Crystal; Space group; Method; r2SCAN-based critical temperature within the isotropic Migdal–Eliashberg formalism [K]; lab value
intermetallic Ti₂Pt₉Sn; P4/mmm, tetragonal; isotropic Eliashberg theory in r2SCAN; 0.0; -
Zr6NbN7; R-3; isotropic Eliashberg theory in r2SCAN; 16.3; -
LaOsGe₃ (lanthanum osmium germanide); I4mm, tetragonal; isotropic Eliashberg theory in r2SCAN; 0.2; -
As1 Dy5 Se5; C2/m, monoclinic; isotropic Eliashberg theory in r2SCAN; 0.0; -
TiMo₂C₂ (titanium molybdenum carbide); R3̄m, rhombohedral; isotropic Eliashberg theory in r2SCAN; 12.8; -
intermetallic ThTl₃; Pm3̄m, cubic; isotropic Eliashberg theory in r2SCAN; 0.3; superconducting temperature = 0.87 K
NdZn3Pb; I4mm; isotropic Eliashberg theory in r2SCAN; 0.1; -
intermetallic Sm₃Bi₇; Immm, orthorhombic; isotropic Eliashberg theory in r2SCAN; 2.6; -
intermetallic Ra₈Hg₄Sn₃Bi; Pm3̄m, cubic; isotropic Eliashberg theory in r2SCAN; 0.0; -
CrB-type scandium monosilicide; Cmcm, orthorhombic; isotropic Eliashberg theory in r2SCAN; 0.0; -
intermetallic Hf₂Zr₃Ir₃; P6₃/mcm, hexagonal; isotropic Eliashberg theory in r2SCAN; 3.3; -
Cu5 Hg1 Se4 Sn2 Te4; P2, monoclinic; isotropic Eliashberg theory in r2SCAN; 0.0; -
Co₃BeSi₄ (cobalt beryllium silicide); R3̄m, rhombohedral; isotropic Eliashberg theory in r2SCAN; 0.3; -
CaYTe₂ (calcium yttrium telluride); P4/nmm, tetragonal; isotropic Eliashberg theory in r2SCAN; 2.0; -
intermetallic TiPt₆Sn; Fm3̄m, cubic; isotropic Eliashberg theory in r2SCAN; 0.0; -
B8 C3 Mo1 Nb6; P3̄m1, trigonal; isotropic Eliashberg theory in r2SCAN; 8.3; -